DFT results

hexagonal VTiB4(10-12) surface [P6/mmm, no. 191] | r²SCAN (remark: on (10−12), with the saddle 0.13 eV below the gas) | H2O dissociation barrier starting from the gas-phase molecule at the r2SCAN level: 0.00 eV
trigonal W2Ti(01-11) surface [P-3m1, no. 164] | r²SCAN (remark: on (01−11), with the saddle 0.47 eV below the gas) | H2O dissociation barrier starting from the gas-phase molecule at the r2SCAN level: 0.00 eV
güggenite (MgCu2O3), (110) facet | the study of a molecule's splitting in DFT (r²SCAN, on a path from the gas that only a learned potential relaxed) (remark: on (110)) | H2O dissociation barrier starting from the gas-phase molecule at the r2SCAN level: 0.00 eV
HfNbNi6 [Pmm2], (010) surface | r²SCAN (remark: on the HfNi3 side of (010), with the saddle 0.63 eV below the gas) | H2O dissociation barrier starting from the gas-phase molecule at the r2SCAN level: 0.00 eV
C11b CuHf2(110) surface | r²SCAN (remark: on (110), with the saddle 1.01 eV below the gas) | H2O dissociation barrier starting from the gas-phase molecule at the r2SCAN level: 0.00 eV
Y2Cu2Pb [P4/mbm], (201) surface | r²SCAN (remark: on (201), with the saddle 0.70 eV below the gas) | H2O dissociation barrier starting from the gas-phase molecule at the r2SCAN level: 0.00 eV
tetragonal spinel Cu2GeO4(112) surface | the study of a molecule's splitting in DFT (r²SCAN, on a path from the gas that only a learned potential relaxed) (remark: on (112)) | H2O dissociation barrier starting from the gas-phase molecule at the r2SCAN level: 0.00 eV
orthorhombic Pr3Li4Ge4(121) surface [Immm, no. 71] | r²SCAN (remark: on (121), with the saddle 0.72 eV below the gas) | H2O dissociation barrier starting from the gas-phase molecule at the r2SCAN level: 0.00 eV
fcc Ir [Fm-3m], (111) surface | r²SCAN (remark: on (111)) | H2O dissociation barrier starting from the gas-phase molecule at the r2SCAN level: 0.45 eV | r2SCAN activation energy for dissociation of adsorbed H2O: 0.86 eV | r2SCAN transition-state energy for H2O dissociation: 0.45 eV | adsorption energy ΔE_ads of H2O dissociated into neighboring fragments, calculated with r2SCAN: -0.05 eV
MgCu2 [Fd-3m], (111) surface | r²SCAN (remark: on the Mg side of (111), with the saddle 0.19 eV below the gas) | H2O dissociation barrier starting from the gas-phase molecule at the r2SCAN level: 0.00 eV
LaNi2Si [R-3m], (0001) surface | the study of a molecule's splitting in DFT (r²SCAN, on a path from the gas that only a learned potential relaxed) (remark: on the La side of (0001)) | H2O dissociation barrier starting from the gas-phase molecule at the r2SCAN level: 0.00 eV
tetragonal PdNi2Hf2(110) surface [I4/mmm, no. 139] | r²SCAN (remark: on (110), with the saddle 0.87 eV below the gas) | H2O dissociation barrier starting from the gas-phase molecule at the r2SCAN level: 0.00 eV
orthorhombic CoTbGe(101) surface [Pnma, no. 62] | r²SCAN (remark: on (101)) | H2O dissociation barrier starting from the gas-phase molecule at the r2SCAN level: 0.00 eV
α-Sc(0001) surface | r²SCAN (remark: on (0001), with the saddle 0.66 eV below the gas) | H2O dissociation barrier starting from the gas-phase molecule at the r2SCAN level: 0.00 eV
orthorhombic SnCoY(101) surface [Pnma, no. 62] | r²SCAN (remark: on (101), with the saddle 0.72 eV below the gas) | H2O dissociation barrier starting from the gas-phase molecule at the r2SCAN level: 0.00 eV
orthorhombic WNbB(111) surface [Cmcm, no. 63] | r²SCAN (remark: on (111), with the saddle 0.41 eV below the gas) | H2O dissociation barrier starting from the gas-phase molecule at the r2SCAN level: 0.00 eV
tetragonal InPd3Ti(001) surface [P4/mmm, no. 123] | r²SCAN (remark: on (001), O next to In, H to Pd) | H2O dissociation barrier starting from the gas-phase molecule at the r2SCAN level: 1.00 eV | r2SCAN activation energy for dissociation of adsorbed H2O: 1.36 eV | r2SCAN transition-state energy for H2O dissociation: 1.003 eV | adsorption energy ΔE_ads of H2O dissociated into neighboring fragments, calculated with r2SCAN: 0.00 eV
BeGeSb2 [I-42d], (110) surface | r²SCAN (remark: on (110), with the saddle 0.46 eV below the gas) | H2O dissociation barrier starting from the gas-phase molecule at the r2SCAN level: 0.00 eV
orthorhombic Pt5Mg2Ge(201) surface [Pbam, no. 55] | r²SCAN (remark: on (201), with the saddle 0.06 eV below the gas) | H2O dissociation barrier starting from the gas-phase molecule at the r2SCAN level: 0.00 eV
ZrTa2N [P4/nmm], (001) surface | r²SCAN (remark: on (001), with the saddle 0.50 eV below the gas) | H2O dissociation barrier starting from the gas-phase molecule at the r2SCAN level: 0.00 eV
orthorhombic ZnRu4P2(100) surface [Pnma, no. 62] | r²SCAN (remark: on (100), O next to Zn, H to Ru) | H2O dissociation barrier starting from the gas-phase molecule at the r2SCAN level: 0.45 eV | r2SCAN activation energy for dissociation of adsorbed H2O: 0.86 eV | r2SCAN transition-state energy for H2O dissociation: 0.45 eV | adsorption energy ΔE_ads of H2O dissociated into neighboring fragments, calculated with r2SCAN: 0.00 eV
hexagonal In6Ni5Nd7Ge3(10-10) surface [P-6, no. 174] | r²SCAN (remark: on the Nd side of (10−10), with the saddle 0.56 eV below the gas) | H2O dissociation barrier starting from the gas-phase molecule at the r2SCAN level: 0.00 eV
orthorhombic Ta2ZrB4(112) surface [Immm, no. 71] | r²SCAN (remark: on (112), with the saddle 0.76 eV below the gas) | H2O dissociation barrier starting from the gas-phase molecule at the r2SCAN level: 0.00 eV
hexagonal Zn3Cu2Ca(10-10) surface [P6/mmm, no. 191] | r²SCAN (remark: on the CaZn side of (10−10), with the saddle 0.54 eV below the gas) | H2O dissociation barrier starting from the gas-phase molecule at the r2SCAN level: 0.00 eV